DFT results

| Formula | Case | Method | Remark | Mean d(S-W) of the bonds to the surface [Å] | Mean Bader charge of the largest adsorbed fragment of a molecule [e] | Change in cell dipole moment relative to the uninhibited surface, positive with the positive end outward [e Å] |
|---|---|---|---|---|---|---|
| clean W(110) surface | full inhibitor layer of 1,2-ethanedithiol (bound by ethanedithiol → C2H5S2* + ½ H2), 1.48 nm² slab cell, inhibitor loading 3.4 molecules/nm² | r²SCAN+rVV10 | a denser layer of further products may form | 2.51 | -0.94 | 2.00 |